Simulation summary

formula & symmetry & system & theory & remark & result \\
\hline
layered Ruddlesden-Popper perovskite Ca$_{4}$Ti$_{3}$O$_{10}$ & - & (001) film at +2% biaxial strain, space group Pc, the ideal Ruddlesden-Popper cell's axes a ≤ b, single domain at 0 K and fixed strain & r2SCAN+rVV10 with PBEsol's Born charges and ε∞ & this method missed its lab check; the Ruddlesden-Popper cell can't hold tilts that may lower it; the cell is polar, so this may be a frozen ferroelectric's response; r2SCAN+rVV10 missed a lab check of how strain shifts anatase's soft mode & induced out-of-plane polarisation at a field of 1 MV/cm, in the softer sense 2.52 μC/cm2; ESD (1 MV/cm, field normal to film, softer sense) 1.26 J/cm³ \\
first transition state for acid hydrolysis with H$_{3}$O⁺ of the Ge-Si bond between Ge(OH)$_{3}$ and SiH$_{3}$ in a SiGe cluster model, in water & - & 3 further explicit waters, etchant at 1 mol/L, dissociative path; at this point: Ge-Si breaks and H transfer & ωB97M-V/SMD//B3LYP-D4 & - & Ge-Si WBO (bond to leaving group) 0.37; q$_{IAO}$(central Ge) 1.57 e; q$_{IAO}$(leaving Si) 0.59 e \\
insertion reaction Al(CH$_{3}$)$_{2}$Cl + SiHCl → Al(SiHCl$_{2}$)(CH$_{3}$)$_{2}$ in the gas phase & - & - & CCSD(T)//ωB97X-D3(BJ) & - & Δ$_{r}$H(298 K) -110.0 kJ mol⁻¹ \\
lone indium adatom on otherwise adsorbate-free β-Si$_{3}$N$_{4}$(0001) & - & - & transition-state theory on r2SCAN+rVV10 & this method missed its lab check on barriers; the adatom is metastable, as it's lower once it enters or rearranges the surface; the surface is metastable, as it has a lower form; the prefactor is assumed, and may be tenfold off & rate constant k$_{hop}$(25 °C) per path, easiest direction 39000 s⁻¹; rate constant k$_{hop}$(100 °C) per path, easiest direction 2.2e+06 s⁻¹; rate constant k$_{hop}$(250 °C) per path, easiest direction 2.3e+08 s⁻¹; rate constant k$_{hop}$(400 °C) per path, easiest direction 3.3e+09 s⁻¹ \\
platinum & Fm-3m & ledge along [010] on the (100)-oriented surface, no reconstruction, monolayer-high & r2SCAN+rVV10 on rescaled PBEsol geometries & not checked against measurements; fitted to a few narrow terraces & step-step repulsion strength A (energy per length A/w² at step spacing w) 571 meV Å \\
amorphous indium gallium zinc oxide with an atomic ratio of In:Ga:Zn = 10:1:1 & - & O atom (bonded to 4 In at 2.14 to 2.43 Å), quenched sample no. 5, free of defects & r²SCAN & such values missed their lab check; a learned potential made the glass & ¹⁷O quadrupolar coupling constant C_Q -2.12 MHz; electric field gradient asymmetry parameter 0.43 \\
rutile germanium dioxide & - & substitutional Os on the Ge site (Os$_\text{Ge}$), lowest-energy structure taken separately for each charge & r²SCAN & the spin is unsure; the supercell may bias an open shell's anisotropy; not checked against measurements & minimum principal component of the elastic dipole tensor, charge state +1, Fermi level at the valence band maximum (positive for expansion) 6.0 eV; intermediate principal component of the defect elastic dipole in charge state +1, Fermi energy at the valence-band maximum, positive for a defect that expands the host 9.0 eV; maximum principal elastic dipole, charge +1, E$_{F}$ − E$_{VBM}$ = 0 (positive for expansion) 12.3 eV \\
Si(100)-(2×1), with one F on each dimer atom & - & N atom (in C8H24N4Ta; bonded to 2 C and Ta; N-C 1.44 to 1.45 Å, N-Ta 2.04 Å; one of 2 alike) of reacted Ta(NMe2)5 (split into C8H24FN4Ta (with F from the slab, with no bond to the surface) and C2H6N (on Si)), coverage 0.85 per nm² & r2SCAN on r2SCAN+rVV10 geometries & other products may be lower & ground-state QTAIM charge of N -1.24 e; Q$_{Bader}$ of N (final state, incl. core-hole charge) -1.19 e; adsorbate Bader electron gain in the core-hole state (overstates charge transfer) 0.12 \\
inward diffusion of N at the Rh(100) surface & - & the most weakly bound atom of an adsorbed layer of 10.4 N atoms/nm² (6 per cell), with the others left on the surface, from its most stable site up to 2.15 Å deep to that 2.15 to 4.3 Å deep & RPBE + harmonic transition-state theory on rescaled rev-vdW-DF2 geometries and vibrations & not checked against measurements; a whole plane shifted sideways, so it may depend on the slab's size; metastable, as a structure with one of the layer's atoms under the surface lies lower & log₁₀ rate constant (s⁻¹) at 200 °C 4.8; log₁₀ rate constant (s⁻¹) at 300 °C 6.2; log₁₀ rate constant (s⁻¹) at 400 °C 7.3 \\
SiH$_{2}$Cl$_{2}$(ads) → SiH$_{2}$Cl(ads) + Cl(ads) on Si-terminated CoSi$_{2}$(111) at an Cl precoverage of 9.0 nm⁻² & - & supercell area of 1.12 nm² & harmonic transition-state theory on optB88-vdW//rev-vdW-DF2 & the same calculation in rev-vdW-DF2 missed its lab check on clean surfaces' barriers; the surface itself rearranges; the barrier may be too high, as the path starts above the reactants' lowest state; may include a further rebuilding of the surface & 200 °C forward rate constant, log10(k/s⁻¹) -28.0; 300 °C forward rate constant, log10(k/s⁻¹) -21.3; 400 °C forward rate constant, log10(k/s⁻¹) -16.6 \\
gas-phase reaction Fe(iPr-amd)3 + H2O → Fe(OH)(iPr-amd)2 + HiPr-amd & - & iPr-amd: N,N'-diisopropylacetamidinato & transition-state theory on ωB97M-V//PBE0-D3(BJ) & not checked against measurements; a ground state's spin is unsure; the barrier from the reactants' complex may be much higher & log10 of the pseudo-first-order rate constant in s⁻¹ at 100 Pa of co-reactant and 300 °C -2.6; log10 of the pseudo-first-order rate constant in s⁻¹ at 100 Pa of co-reactant and 400 °C -2.0 \\
O-site N in amorphous Ga-Zn mixed oxide ([Ga]:[Zn] = 1:2) & - & O site originally coordinated by two Ga at 1.89 and 1.95 Å and two Zn at 2.09 and 2.15 Å & r²SCAN & a learned potential made the glass; not checked against measurements, and a related check on crystals missed; a single hole may be bound too weakly; one site in one model; may include the glass's own relaxation & effective U parameter (correlation energy) -0.26 eV \\
monoclinic hafnium oxide & P2$_{1}$/c & substitutional Ba on the Hf site next to substitutional Sr on the Hf site (Ba$_\text{Hf}$–Sr$_\text{Hf}$), charge state -2, at the O site coordinated by 3 Hf at 2.04–2.14 Å & r²SCAN & - & Bader charge of one O atom 3.2 Å from the defect center (lower value of the 2 types at that distance) -1.35 e; q$_{Bader}$(O) for one atom 3.2 Å from the defect center (higher of 2 distinct values at this distance) -1.28 e; Bader charge on a single O atom at 3.5 Å from the defect centre -1.29 e; Bader charge on a single O atom at 3.7 Å from the defect centre -1.34 e; Bader charge on a single O atom at 3.9 Å from the defect centre -1.35 e; Bader charge on a single O atom at 4.1 Å from the defect centre -1.34 e \\
amorphous SiO$_{2}$ containing 1.4 free OH per nm² & - & ligand transfer O* + TaF5 → O-TaF4* + F*, which hands F to a top Si atom (originally bonded to 4 O), 1.45 nm² supercell & ωB97M-V//r2SCAN+rVV10 & not checked against measurements; one patch of a glass that a learned potential made; the site is in a strained three-membered ring; the surface is metastable, as it has a lower form & pre-reaction adsorption energy, negative for a bound state -1.36 eV; minimum ΔE$_{rxn}$ over the sites sampled (separated reactants → product) -2.46 eV \\
vapor-phase conversion of NiCl$_{2}$ into NiH(CH$_{3}$O)Cl$_{2}$ via CH$_{3}$OH oxidative addition & - & - & ωB97X-D3(BJ) & a species has a lower, rearranged form; a species is a high-lying triplet, not what would really form & r_O–H (broken bond, product geometry) 3.45 Å; Mayer bond order of the broken O-H bond in the product 0.03; new Ni–O bond length in the product 2.04 Å; Mayer bond index for the Ni-O bond formed in the product 0.33; new Ni–H bond length in the product 1.41 Å; Mayer bond index for the Ni-H bond formed in the product 0.81 \\
free-standing rs-AlN(100) (bulk space group Fm-3m, thickness of 8 cation layers) & - & 2×2 in-plane cell, uptake of 2 HF per face per 32 Å² & one-shot HSE06 on r2SCAN+rVV10 orbitals and geometries & not checked against measurements & ΔE of the parent bulk phase versus wurtzite (P63mc) 314.4 meV per cation \\
transition state of the gas-phase protolysis NiCp(NO) + CH3OH → Ni(CH3O)(NO) + CpH & - & reaction path with spin multiplicity 1 & ωB97X-D3(BJ) & spin-contaminated & absolute value of the imaginary frequency 879 cm^-1; Hirshfeld partial charge summed over the first reactant's atoms 0.10 e; magnitude of the net spin population on the first reactant's atoms 0.06 \\
a-InGaZnO$_{4}$ cooled at a rate of 3 × 10¹² K/s & - & O atom (neighbours Ga at 1.83 Å (which has 4 O), Ga at 1.84 Å (4 O), In at 2.33 Å (4 O); 3.62 Å from the defect) at an O vacancy (charge 0; the missing O was bonded to 1 In, 1 Ga and 1 Zn; nearest metals Zn at 1.5 Å, In at 1.6 Å, Ga at 2.6 Å, Ga at 3.3 Å and In at 3.7 Å) & r2SCAN with a full core hole & such values missed their lab check; a learned potential made the glass & shift in the O K-edge absorption threshold with respect to the same atom without the defect -0.31 eV; O K-edge XANES centroid shift (same atom, with defect minus without) -0.01 eV \\
HCl on Al-terminated D0₂₃-ZrAl$_{3}$(110) & - & - & r2SCAN+rVV10//rev-vdW-DF2 & the same calculation in rev-vdW-DF2 missed its lab check on binding energies & G$_{ads}$ (harmonic), 10 Pa, 200 °C 0.68 eV; G$_{ads}$ (harmonic), 10 Pa, 300 °C 0.86 eV; G$_{ads}$ (harmonic), 10 Pa, 400 °C 1.05 eV \\
the reaction Al(CH3CH(CH2)CH3)2(Cp)* → Al(CH3CH(CH2)CH3)(Cp)* + CH3CH(CH2)CH3* on Al/Ru-terminated RuAl(110) & - & - & harmonic transition-state theory on r2SCAN+rVV10//rev-vdW-DF2 & the same calculation in rev-vdW-DF2 missed its lab check on barriers; the barrier may be too low, as DFT didn't follow the whole path; the slab's lower magnetic state isn't used & log10 γ at 300 °C, γ = reaction probability per gas-surface collision 0.0 \\
alpha-alumina & - & substitutional Hf on the Al site next to substitutional Zn on the Al site (Hf$_\text{Al}$–Zn$_\text{Al}$), lowest-energy structure taken separately for each charge & HSE06 & not checked against measurements & formation energy change ΔE$_{form}$ of the defect in charge state 0 for a -1.5% hydrostatic change in cell volume 384 meV; formation energy change ΔE$_{form}$ of the defect in charge state 0 for a +1.5% hydrostatic change in cell volume -372 meV; strain-induced shift in formation energy under -2% in-plane biaxial strain on (001), charge state q = 0 914 meV; strain-induced shift in formation energy under +2% in-plane biaxial strain on (001), charge state q = 0 -862 meV; E$_{form}$(ε = -1%) − E$_{form}$(ε = 0), uniaxial σ ∥ [100], q = 0, lowest-energy orientation 156 meV; E$_{form}$(ε = +1%) − E$_{form}$(ε = 0), uniaxial σ ∥ [100], q = 0, lowest-energy orientation -155 meV \\
Bi interstitial in hydrogenated amorphous silicon nitride (a-SiN:H, 20 at.% H) & - & charge state 0, averaged over the lowest-energy site in each cell & r²SCAN & the glass is a bond-switching model & Q$_{B}$(Bi) 0.21 e; total magnetic moment 1.5 Bohr magnetons \\
hexagonal La2O3 & P-3m1 & N on O's site next to Si on La's site, charge -1, spin 1/2, on the O site with 4 La at a mean 2.39 Å, about C1 symmetry, nucleus: La with 7 O at 2.41 to 2.94 Å, with the most spin & r2SCAN on HSE06 geometries & this charge is never the stable one; the cell is far too small for this state & atomic spin population (Voronoi partitioning) 0.131 electrons \\
SrTiO$_{3}$ (amorphous) & - & reaction Ti-O + HCl → Ti-Cl + H-O of one molecule with one Ti-O bond, at one 1.78 Å bond picked for a low product, with the attacked Ti bonded to 4 O, and the leaving O to 1 Ti and 3 Sr at angles of 91°, 107° and 148° to the bond & r2SCAN+rVV10 & this method missed its lab check on reaction energies; a learned potential made the glass; other bonds change too; the search is unsure in glasses with a metal; the molecule falls apart with no barrier; the attacked bond doesn't fully break; includes a lasting rearrangement of the glass & reaction energy ΔE referenced to the isolated molecule and the bare glass, negative if favorable -1.56 eV \\